Computed values

c-N4Zr3, geometry optimized with r2SCAN
functional: QSGW
computed least direct gap: 1.96 eV
lab value: band gap = 1.6 eV (cubic Th3P4 type, direct; spectroscopy combined with theory, soft X-ray spectroscopy)

L21 GeMnRh2
functional: r²SCAN
formation energy: -0.57 eV/atom

EuIr2Si2 (#139)
functional: DFT-LDA
spin moment of Eu: 6.56 μB

wurtzite-derived N3PZn2
functional: HSE
formation energy: -0.47 eV/atom